Simulation summary

| Crystal | Space group | System | Theory | Remark | Result |
|---|---|---|---|---|---|
| reactant complex (RC) for Al(CH₃)₂Cl + CH₃C(O)OH → Al(CH₃C(O)O)(CH₃)Cl + CH₄ (protolysis, gas phase) | - | singlet spin state | PW6B95-D3(BJ)//ωB97X-D3(BJ) | not checked against measurements | enthalpy at 298 K relative to the separated reactants -119.4 kJ/mol |
| a-InZnO (In:Zn = 1:5) | - | O atom (neighbours Zn at 1.89 Å (which has 4 O), Zn at 1.95 Å (4 O), Zn at 1.98 Å (4 O), Zn at 2.05 Å (4 O); 3.9 Å from the defect) at an O vacancy (charge +2; the missing O was bonded to 2 In and 2 Zn; nearest metals In at 2.2 Å, Zn at 2.2 Å, In at 2.4 Å, Zn at 2.5 Å and Zn at 3.2 Å), smeared by 1 eV, energy axis anchored to the peak position measured for ZnO | r2SCAN with half a core hole | not checked against measurements; a learned potential made the glass; the structure isn't a minimum in HSE06 | peak cross-section of the O K-edge absorption (1st of 2 peaks) 1.19 Mb; peak cross-section of the O K-edge absorption (2nd of 2 peaks) 0.50 Mb |
| Ge–H bond of the Ge cluster Ge(GeH₃)₃–H oxidized by aqueous H₂O₂ in the presence of NH₃ | - | 3 extra explicit H2O, preassociated etchant at 1 mol/L, concerted oxidation | LC-ωPBE-D3(BJ)/SMD//B3LYP-D4 | this method missed its lab check; the change with temperature is unreliable; ωB97M-V's barriers for Ge and SiGe are far above those from measured etch rates | log10 of the Eyring rate per bond in s⁻¹ (80 °C, 1 mol/L of preassociated etchant) -13.1 |
| hydroxylated α-cristobalite SiO₂(101) (single silanols, 4.9 OH/nm²) | - | band of the O-H stretch of OH bonded to Si (one mode per cell) at the reacting site before the step O-SiMe3* + Si2Cl6 → O-Si(SiCl3)Cl2* + SiMe3Cl (earlier: SiMe3(NMe2) binds at O-H and loses NMe2 as HNMe2; SiCl3 = trichlorosilyl), A_cell = 1.6 nm² | DFT-PBEsol | not checked against measurements; rough, from few k-points | infrared intensity (per cell, summed over both in-plane directions) 250 km/mol |
| bare Co(0001) | - | Cl atom (bonded to Zr, and to 2 Co of the surface; one of 2 alike) of intact adsorbed ZrCl4, coverage 1.19 per nm² | PBEsol ΔSCF on r2SCAN+rVV10 geometries | its lab check passed, but had no case like this | core-level Cl 2p3/2 binding energy (from the Fermi level, calibrated to one measured line) 198.95 eV |
| clean Ru(0001) | - | band of the symmetric Ru-C stretch of CH2 bonded to C and two Ru (one mode per cell) at the reacting site after the step Et* → CH2=CH2* + H* (earlier: Et is adsorbed alone), A_cell = 1.0 nm² | r2SCAN+rVV10 | such values missed their lab check in r2SCAN+rVV10; the product may have lower forms | harmonic wavenumber 390 cm-1; harmonic wavenumber with D in place of H 379 cm-1 |
| copper | No. 225 | ordered alloy with Ru substituting for 1 of 16 Cu atoms, Cu₁₅Ru (neutral, Im-3m), loaded in tension along [110] with the transverse and shear stresses relaxed | DFT (r2SCAN) | run without spin, though a magnetic state lies lower at the highest stress | transverse strain (along [001], at 10% tensile strain) -11.6 % |
| GaF3(01-12) at its fivefold site | - | reaction Ga* + N2H4(g) → Ga(N2H4)* at a top Ga atom (originally bonded to 5 F), 2.01 nm² cell | ωB97M-V//r2SCAN+rVV10 | not checked against measurements | reaction energy of the ligand's uptake -2.51 eV |
| SiF₃I* → SiF₃* + I* on Si-terminated HfSi(210) (b < c < a) | - | - | rev-vdW-DF2 | - | Si-I distance in the transition state (breaking bond) 2.52 Å; magnitude of the transition state's imaginary frequency (rigid slab) 73 cm-1; net Bader charge on the adsorbate in the transition state -0.27 e; zero-point correction to the forward barrier -0.02 eV |
| amorphous In-Ga-Zn oxide (In:Ga:Zn = 1:4:1) | - | O atom (bonded to 1 In, 2 Ga and 1 Zn at 1.88 to 2.29 Å), defect-free, quenched sample 5 | HSE06 on r2SCAN geometries | such values missed their lab check; a learned potential made the glass | quadrupole coupling C_Q of ¹⁷O -4.26 MHz |
| the reaction Ru(dmbd)(CO)3* → Ru(CH3C(CH)C(CH2)CH3)(CO)3* + H* on Al/Ru-terminated RuAl(110) | - | dmbd: 2,3-dimethylbutadiene | rev-vdW-DF2 | - | C-H distance in the transition state (breaking bond) 1.56 Å; magnitude of the transition state's imaginary frequency (rigid slab) 822 cm-1; net Bader charge on the adsorbate in the transition state -2.11 e; zero-point correction to the forward barrier -0.13 eV |
| initially clean TiN(100) surface with O added to a coverage of 11.2 × 10¹⁴ cm⁻² | - | recoil ejection of O from the surface, outermost O atom with 2 O-Ti bonds to the surface, recoil along the outward surface normal, 0.71 nm² cell, 0 K | r2SCAN molecular dynamics | not checked against measurements; from the kinematics of one elastic head-on hit from behind, so not a sputtering threshold | minimum He ion energy to give the threshold recoil 15.3 eV; minimum Ne ion energy to give the threshold recoil 9.91 eV; minimum Ar ion energy to give the threshold recoil 12.0 eV; minimum Kr ion energy to give the threshold recoil 18.2 eV; minimum Xe ion energy to give the threshold recoil 25.2 eV; minimum electron energy to give the threshold recoil 66.9 keV |
| otherwise clean adatom-terminated Si(111)(2×2) | - | reaction F* + H* → HF(g) (recombinative desorption) at an adatom and the nearest rest atom (Ge-F and Ge-H), lateral cell area of 1.54 nm² | r2SCAN+rVV10 | - | zero-point correction to the activation barrier -0.10 eV; zero-point correction to the reaction energy (to the separated products) -0.02 eV |
| m-zirconia | - | Nb_Zr–Sc_Zr complex, charge -1, spin 1/2, about C1 symmetry, nucleus: Sc with 7 O at 2.07 to 2.32 Å, part of the defect, 3.87 Å from the atom with the most spin | PBEsol on HSE06 geometries | transition-metal guests' couplings missed their lab check | isotropic ⁴⁵Sc hyperfine coupling a 4.01 MHz; axial ⁴⁵Sc hyperfine coupling b (A∥ = a + 2b) 0.83 MHz |
| the intermediate in the aqueous oxidation of the Si-Ge bond of SiH(GeH3)(OH)-GeH3 (a cluster model of SiGe) by H2O2 with HF | - | 3 further explicit waters, etchant at 1 mol/L, its parts already together, multistep oxidation; at this point: adduct | ωB97M-V/SMD//B3LYP-D4 | - | Si-Ge Wiberg bond order (bond to the leaving group) 0.96; intrinsic atomic orbital charge on the central Si 0.69 e; intrinsic atomic orbital charge on the leaving Ge 0.21 e |
| gaseous Pd(OH)(Me-amd) | - | name: (N,N'-dimethylacetamidinato)(hydroxo)palladium | ωB97M-V//ωB97X-D3(BJ) | - | N 2p share of the orbital emptied by vertical ionization 69 %; Pd 4d share of the orbital emptied by vertical ionization 16 %; H 1s share of the orbital emptied by vertical ionization 8 %; root-mean-square radius of the orbital emptied by vertical ionization 1.8 Å |
| monoclinic hafnium oxide | No. 14 | Al_Hf–Y_Hf complex, charge -1, spin 1/2, about C1 symmetry, nucleus: O with 3 Hf at 2.10 to 2.15 Å and 1 O at 2.17 Å, 2.17 Å from the atom with the most spin | PBEsol on HSE06 geometries | this charge is never the stable one | isotropic ¹⁷O hyperfine coupling a -49.3 MHz; axial ¹⁷O hyperfine coupling b (A∥ = a + 2b) -64.8 MHz; quadrupole coupling eQVzz/h of ¹⁷O -5.42 MHz; net spin on the atom (in its Voronoi cell) 0.408 electrons |
| in-plane Co diffusion along the coincidence interface between Cu(111) and Si-terminated 3C-SiC(111) | - | 13:9 coincidence cell, rotation angle 13.9°, SiC strained by -1.4% and -1.4% | DFT (r2SCAN) | this method missed its lab check; an idealized interface | segregation energy from its most stable site in bulk Cu (negative if bound) -0.26 eV |
| antipolar o-Hf₀.₅Zr₀.₅O₂ (Pbca) with 6.25% of cation sites occupied by Mg and 12.5% by Ta | - | unstressed, disorder represented by a single Hf₁₃Zr₁₃Ta₄Mg₂O₆₄ quasirandom cell | r2SCAN+rVV10 | - | effective coordination number of Mg 6.5; mean bond length of Mg 2.167 Å; effective coordination number of O 3.4; mean bond length of O 2.122 Å |
| sapphire (alumina) | - | Na_Al defect, total magnetization (μB): 3 for q = +1, 2 for q = 0 | HISS + one-dimensional multiphonon theory with HSE06 coupling | the spin is unsure; the carrier changes its orbital on the way; such values missed their lab check badly, and real capture can be far faster | direct multiphonon capture cross-section at 300 K (hole capture at charge 0) 2.4e-15 cm² |
| anatase TiO2 with 1 Sc for Ti and 1 Cl for O in 16 formula units | - | lowest arrangement found, stress-free, space group Pm | r2SCAN+rVV10 | not checked against measurements | mean bond length of Ti 1.944 Å; effective coordination number of Ti 5.7; mean bond length of Sc 2.069 Å; effective coordination number of Sc 5.9 |
| β-phase Si₃N₄ (101̄0) surface with areal densities of 4.5 NH₂/nm² and 4.5 NH/nm² | - | band of the rock of CH3 bonded to N (mixed with the antisymmetric N-C stretch of CH3 bonded to N; the 3rd highest in wavenumber of 3 such; 6 modes per cell) at the reacting site after the step N-H* + Hf(NMe2)4 → N-Hf(NMe2)3* + HNMe2, A_cell = 1.3 nm² | DFT-PBEsol | not checked against measurements; the product may have lower forms | infrared intensity (per cell, field normal to the surface) 2.1 km/mol |
| amorphous InGaZnO₄ surface with 6.9 OH groups per nm² | - | band of the bend of OH bonded to two Zn (mixed with the bend of OH bonded to Ga and In; the lower in wavenumber of 2 such; one mode per cell) at the reacting site after the step O-SiH2(NEt2)* + H2O → O-SiH2(OH)* + HNEt2 (earlier: SiH2(NEt2)2 binds at O-H and loses NEt2 as HNEt2), A_cell = 1.2 nm² | rev-vdW-DF2 | such values missed their lab check in r2SCAN+rVV10; one small patch, and a learned potential made the glass; the product may have lower forms | harmonic wavenumber 679 cm-1 |
| hydroxylated β-Ga₂O₃(010) surface with 5.8 terminal and 5.8 bridging OH groups per nm² | - | band of the antisymmetric Ga-O stretch of OH bonded to two Ga (mixed with the Ga-O stretch of OH bonded to Ga; 8 modes per cell), A_cell = 1.4 nm² | DFT-PBEsol | not checked against measurements; less sure, as it couples to atoms that were held; rough, from few k-points | infrared intensity (per cell, summed over both in-plane directions) 1400 km/mol |
| fragmentation of surface-bound SiH₃N(CH₃)₂ into N(CH₃)₂ and SiH₃ adsorbates on NiSi(010) (Ni and Si in the terminating layer, unit cell edges b < a < c) | - | - | optB88-vdW//rev-vdW-DF2 | not checked against measurements; a pose with a barely broken bond is lower | reaction energy (each species adsorbed separately) -0.20 eV |
| reaction MoH2Cp2* → MoH2(Cp)* + (Cp)* on Si-terminated tetragonal MoSi2(112) precovered with 19.4 Mo per nm² | - | lateral cell area: 1.65 nm² | harmonic transition-state theory on rev-vdW-DF2 | this method missed its lab check on clean surfaces' barriers; an adsorbate's ring lies on the surface, and has nearly left its metal; an adsorbed state may be short-lived; the surface itself rearranges; may be too fast, as any rise to the separated fragments isn't counted; DFT didn't follow the whole path | log10 of the forward rate constant in s⁻¹ (200 °C) 7.8; log10 of the forward rate constant in s⁻¹ (300 °C) 8.5; log10 of the forward rate constant in s⁻¹ (400 °C) 9.0 |
| amorphous indium gallium zinc oxide with an atomic ratio of In:Ga:Zn = 4:1:1 | - | In atom (neighbours O at 2.07, 2.08, 2.16, 2.18, 2.51 and 2.60 Å; nearest metal Zn at 3.01 Å; 6.13 Å from the defect) at an O vacancy holding one H (charge 0; as H on metal; the missing O was bonded to 3 In; nearest metals In at 1.9 Å, In at 2.3 Å, In at 2.8 Å, In at 3.1 Å and Ga at 3.1 Å) | DFT (r2SCAN) | not checked against measurements; a learned potential made the glass; the structure isn't a minimum in HSE06; this method's Ga and In couplings were 30 to 70% too small in two measured radicals; the isotropic part lacks core polarization; this form is never the stable one in HSE06 | isotropic ¹¹⁵In hyperfine coupling 88.4 MHz; principal ¹¹⁵In hyperfine value (smallest in size) 86.3 MHz; principal ¹¹⁵In hyperfine value (middle in size) 86.7 MHz; principal ¹¹⁵In hyperfine value (largest in size) 92.3 MHz |
| isolated neutral Hf–Hg atom pair | - | lowest electronic state found, head-on collision, vs. center-of-mass energy | scalar-relativistic Hartree-Fock | not checked against measurements | distance of closest approach (at 1000 eV) 0.772 Å; distance of closest approach (at 3000 eV) 0.585 Å |
| vapour-phase abstraction Al(CH₃CH(CH₃)O)(CH₃)₂ + O → Al(CH₃CH(CH₂)O)(CH₃)₂ + OH | - | - | r2SCAN-D4//ωB97X-D3(BJ) | the same calculation in ωB97M-V missed its lab check on activation energies; the saddle lies below the separated products | activation enthalpy at 298 K (from separated reactants, triplet path) -191.0 kJ/mol |
| chlorine interstitial in the subsurface region of W(110) | - | 1.8 Cl atoms/nm², lowest-energy site 2.15–4.3 Å below the surface | rev-vdW-DF2 | metastable, as a structure with a displaced host atom lies over 1 eV lower | largest displacement of a host atom 0.93 Å; strain energy of the host lattice 5.21 eV |
| defect complex of an indium vacancy and an added hydrogen atom near the a-HfO₂/a-In₂O₃ heterointerface | - | 0.8 Å deep in a-In₂O₃, measured from interface 1 | hybrid DFT (HSE06) | one site in one model; this method missed its lab check | isotropic O-17 hyperfine coupling of the atom with the most spin (charge state -1) -53.9 MHz |
| amorphous Ta₂O₅ with a surface OH density of 4.7 nm⁻² | - | surface O atom (bonded to 2 Ta; accepting an H bond from N; 1.9 Å below the adsorbate-free surface's top heavy atom) beside reacted Hf(NMe2)4 (turned into C8H26HfN4 (with H2 from the slab, on O)), θ = 0.79 nm⁻² | PBEsol ΔSCF on r2SCAN+rVV10 geometries | its lab check passed, but had no case like this; one small patch, and a learned potential made the glass; the surface is metastable, as it has a lower form; other products may be lower | core-level O 1s binding energy (from the vacuum level of the adsorbate-free surface, calibrated to one measured line) 535.10 eV; core-level O 1s binding-energy shift (relative to the substrate's own line) -0.24 eV |